DFT results

PBE+D3(BJ) run on SnO (Pmn21), free-standing 2D crystal, 1L nanosheet finished: ionisation energy = 5.39 eV [experiment: SnO (P4/nmm): ionisation energy = 4.65 eV (film, p-type, measured in air, photoelectron spectroscopy in air)]
LDA run on Cs2SnBr3Cl3 (Fmm2) finished: V/N = 30.3 Å³/atom